First-principles data

We ran PBEsol on Al3 Co4 Ge1 (space group P4/mmm) (-2% biaxial strain in the (001) plane) and found that its net magnetic moment μ is 0.14 Bohr magnetons per atom.